| formula | system | functional | remark | ²⁷Al Fermi contact coupling A_iso [MHz] | ²⁷Al dipolar hyperfine coupling b (A∥ = a_iso + 2b) [MHz] |
|---|---|---|---|---|---|
| wurtzite AlN | complex of the N self-interstitial and B at the Al position, charge +2, spin 1/2, about Cs symmetry, nucleus: Al with 4 N at 1.85 to 2.09 Å, 2.98 Å from the atom with the most spin, mean of 2 alike | HSE06 | the isotropic part lacks core polarization | 28.8 | 4.28 |